Compound; Space group; System; Method; Remark; Result
ordered Al0.625Ga0.375N; C222, No. 21; -; DFT (PBEsol); -; median photon energy hν for optical transitions 8.305 eV
Al4CO4 (aluminum tetraoxycarbide); Cmc21, No. 36; +4.5% shear strain between [010] and [100]; r2SCAN meta-GGA; -; "median photon energy hν for optical transitions 9.760 eV; energy relative to the unstrained structure 5.164 meV per atom; shear stress 2.991 GPa"
orthorhombic copper zinc silicon selenide; -; at 2 GPa; MS-PBEl; -; median photon energy hν for optical transitions 4.971 eV
scheelite-type LuVO4; I41/a; +3% uniaxial strain along [110], other dimensions held; r2SCAN meta-GGA; -; "median photon energy hν for optical transitions 6.760 eV; energy relative to the unstrained structure 7.516 meV per atom; uniaxial stress (+ tensile, − compressive) 7.700 GPa"
beta-silver aluminate; -; +1% biaxial strain in the (001) plane; r2SCAN meta-GGA; -; "median photon energy hν for optical transitions 8.388 eV; energy relative to the unstrained structure 0.936 meV per atom; average of the two in-plane principal stresses (tension taken as positive) 1.363 GPa"
cubic lead hafnate; -; -; G0W0+BSE; doubtful: the result may have an error that comes from the set-up or the analysis; median photon energy hν for optical transitions 5.348 eV
Y2ScAlO6 (yttrium scandium aluminum oxide); R-3, No. 148; -; MN15-L; -; median photon energy hν for optical transitions 9.755 eV
4H-germanium; -; +1.5% shear strain between [11-20] and [1-100]; r2SCAN meta-GGA; -; "median photon energy hν for optical transitions 3.433 eV; energy relative to the unstrained structure 0.830 meV per atom; shear stress 0.858 GPa"